| Formula | Symmetry | System | Method | Remark | VBM depth below vacuum [eV] | experimental value |
|---|---|---|---|---|---|---|
| MoSTe | Cm | sheet, 3 layers | PBE+D3(BJ) | doubtful | 4.8 | - |
| ordered Ga₀.₅Al₀.₅BN₂(112̄0) slab | No. 156 | 7.2 Å film | PBE | - | 5.1 | - |
| HgSiN₂(112̄0) slab | No. 156 | 7.8 Å film | r2SCAN | doubtful: the cells may differ in a second way, such as a distortion that only some of them made, so their differences needn't come from the stated change | 6.0 | - |
| lithium iodide (LiI) | No. 225 | (001) slab, 8.9 Å film | LAK | - | 6.3 | LiI (Fm-3m): ionisation energy 7.3 eV (photoemission threshold) |
| Na₂BaS₂(112̄0) slab | No. 164 | 6.8 Å film | PBEsol | - | 4.2 | - |
| Sn₂HfSSe₅ | No. 8 | 2D sheet, 2 layers | LDA | doubtful | 5.9 | - |
| calcium metavanadate (CaV₂O₆) | No. 12 | (110) slab, 10.3 Å film | PBEsol | - | 7.4 | - |
| 3R-molybdenum(IV) selenide | No. 160 | 2D sheet, 2 layers | r2SCAN | doubtful | 5.2 | - |
| lonsdaleite (carbon) | - | (101̄0) slab, 8.7 Å film, hydrogen-capped | PBEsol | - | 3.0 | - |
| GeSb₂Se₄ | No. 160 | 2D sheet, 1 layer | r2SCAN+rVV10 | doubtful | 5.0 | - |
| Hf4S5Se3 | Cm | sheet, 2 layers | r2SCAN+D3(BJ) | - | 6.2 | - |
| InGaS2 | R3m | sheet, 2 layers | PBE+D3(BJ) | doubtful | 5.8 | - |